Within HSE06, on the structure from r2SCAN+U, of the electrons alone, at long wavelengths, WFe$_{2}$Ba$_{3}$O$_{9}$ in P6$_{3}$mc, No. 186 is found to have a linear birefringence of 0.005 and a real part of the refractive index of 2.168.
Within HSEsol, of the electrons alone, at long wavelengths, HgK$_{2}$GeSe$_{4}$ in I$\bar{4}$2m, No. 121 is found to have a linear birefringence of 0.434 and a real part of the refractive index of 2.344.
ZnBa$_{2}$N$_{2}$ in I4/mmm, No. 139 was studied in B3LYP, of the electrons alone, at long wavelengths, where its linear birefringence equals 0.491 and its real part of the refractive index equals 2.342.
Within HSE06, of the electrons alone, at long wavelengths, thortveitite-type V$_{2}$Cd$_{2}$O$_{7}$ is found to have a linear birefringence of 0.028 and a real part of the refractive index of 1.969.
Within r2SCAN, of the electrons alone, at long wavelengths, ScBiO$_{4}$ in P2/c, No. 13 is found to have a linear birefringence of 0.166 and a real part of the refractive index of 2.328.
Sc4In2O9 in P-3c1 was studied in r2SCANh, of the electrons alone, at long wavelengths, where its linear birefringence equals 0.059 and its real part of the refractive index equals 2.026.
ScCu$_{3}$S$_{3}$ in R$\bar{3}$, No. 148 was studied in r2SCAN, of the electrons alone, at long wavelengths, where its linear birefringence equals 0.267 and its real part of the refractive index equals 3.240.
Within r2SCAN, of the electrons alone, at long wavelengths, MgO2 in Pa-3 is found to have a linear birefringence of 0.000 and a real part of the refractive index of 1.688.
Within r2SCAN, of the electrons alone, at long wavelengths, wurtzite-stannite SnHgAg$_{2}$S$_{4}$ is found to have a linear birefringence of 0.076 and a real part of the refractive index of 2.829.
Within r2SCAN, of the electrons alone, at long wavelengths, MoCa$_{3}$O$_{6}$ in P2$_{1}$/c, No. 14 is found to have a linear birefringence of 0.049 and a real part of the refractive index of 2.097.
ZnLiBO$_{3}$ in Cc, No. 9 was studied in r2SCANh, of the electrons alone, at long wavelengths, where its linear birefringence equals 0.065 and its real part of the refractive index equals 1.694.
MgCa$_{3}$O$_{4}$ in Cmmm, No. 65 was studied in r2SCAN0, of the electrons alone, at long wavelengths, where its linear birefringence equals 0.003 and its real part of the refractive index equals 1.787.
Mg2GaSbO6 in R3 was studied in r2SCAN, of the electrons alone, at long wavelengths, where its linear birefringence equals 0.078 and its real part of the refractive index equals 1.858.
Bi$_{3}$AsTe$_{6}$ in R3m, No. 160 was studied in r2SCAN, of the electrons alone, at long wavelengths, where its linear birefringence equals 1.261 and its real part of the refractive index equals 5.286.
VO$_{5}$As in Cc, No. 9 was studied in r2SCAN, of the electrons alone, at long wavelengths, where its linear birefringence equals 0.166 and its real part of the refractive index equals 2.083.
LiNbO2 in P63/mmc was studied in r2SCANh, of the electrons alone, at long wavelengths, where its linear birefringence equals 1.332 and its real part of the refractive index equals 2.841.
As measured, AlCuTe2 (I-42d) has a refractive index of 3.3 (chalcopyrite). Within r2SCAN, of the electrons alone, at long wavelengths, chalcopyrite AlCuTe$_{2}$ is found to have a linear birefringence of 0.008 and a real part of the refractive index of 2.928.
As measured, AgNO3 (Pbca) has a refractive index of 1.729 (at 589 nm). Within r2SCANh, of the electrons alone, at long wavelengths, AgNO$_{3}$ in R3m, No. 160 is found to have a linear birefringence of 0.300 and a real part of the refractive index of 1.758.
AlGa$_{3}$P$_{4}$ in I$\bar{4}$2m, No. 121 was studied in r2SCAN, of the electrons alone, at long wavelengths, where its linear birefringence equals 0.001 and its real part of the refractive index equals 2.965.
In the lab, Sc2O3 (cubic, Ia-3) shows a refractive index of 1.9943 (at 589 nm). Within r2SCAN, of the electrons alone, at long wavelengths, B-type Sc$_{2}$O$_{3}$ is found to have a linear birefringence of 0.052 and a real part of the refractive index of 2.151.
Within r2SCAN0, of the electrons alone, at long wavelengths, Ga$_{4}$SrO$_{7}$ in C2/c, No. 15 is found to have a linear birefringence of 0.033 and a real part of the refractive index of 1.691.
AlCo$_{2}$Na$_{3}$O$_{6}$ in P$\bar{3}$m1, No. 164 was studied in r2SCAN+U, of the electrons alone, at long wavelengths, where its linear birefringence equals 0.437 and its real part of the refractive index equals 2.039.
Within r2SCANh, of the electrons alone, at long wavelengths, Sr$_{6}$CdSnB$_{6}$O$_{18}$ in R$\bar{3}$, No. 148 is found to have a linear birefringence of 0.020 and a real part of the refractive index of 1.730.
Cd$_{2}$Mg$_{2}$TeSe$_{3}$ in C2, No. 5 was studied in HSEsol, of the electrons alone, at long wavelengths, where its linear birefringence equals 0.007 and its real part of the refractive index equals 2.317.